First-principles data

When thortveitite-type In<sub>2</sub>Si<sub>2</sub>O<sub>7</sub>(010) covered by trigonal Ge<sub>2</sub>Sb<sub>2</sub>Te<sub>5</sub>(0001) is calculated with r2SCAN+rVV10, the work of separation is 0.579 J m-2, the minimum interfacial distance is 2.88 angstrom and the dipole potential step across the interface is -0.852 eV.
We ran r2SCAN+rVV10 on Cmcm Hf3AlN(001) on P-3m1 Cs2PtC2(10-10) (remark: this method failed a lab check: work of separation) and found that its work of separation is 0.944 J m-2.
When Cmcm Zr3AlN(010) on Cmcm TlI(010) is calculated with r2SCAN+rVV10 (remark: this method failed a lab check: work of separation), the work of separation is 1.56 J m-2.
We ran r2SCAN+rVV10 on tetragonal ZnGeAs<sub>2</sub>(110) covered by cubic Sc<sub>3</sub>InN(110) (remark: this method failed a lab check: work of separation) and found that its work of separation is 1.99 J m-2.